## zirconium tin oxide (ZrSnO4) (I41/amd), (0 0 1) slab, 3.4 Å film
LAK results
calculated smallest direct gap: 0.932 eV

## ordered PtS0.5Se1.5 (P2/m)
PET-MAD-S 1.6 (machine-learned potential) results
remark: doubtful: it includes the strain energy of another functional's geometry
formation energy from the elements: -0.4 eV atom⁻¹